Calculated properties

Within r²SCAN+U, Al2CuO4 [I4_1/amd] is found to have a density of 4.61 g/cm³ and an energy above competing phases of 42 meV/atom. When Al2CuO4 (spinel, Fd-3m) is measured, the density is 4.55 g/cm³ (X-ray density).

PrPdIn [P-62m] was studied in DFT-r2SCAN, where its density equals 8.50 g/cm³, its energy above competing phases equals -48 meV/atom and its states at Fermi level equals 0.90 per eV per atom.

Within r²SCAN+U, CaCo3Ni8O32P8 [P1] is found to have a density of 4.15 g/cm³ and an energy above competing phases of 12 meV/atom.

Bi2MnTi4 [I4/mcm] (NM calculation) was studied in DFT-r2SCAN, where its density equals 8.03 g/cm³, its cohesive energy equals 4.04 eV/atom and its states at Fermi level equals 1.241 per eV per atom.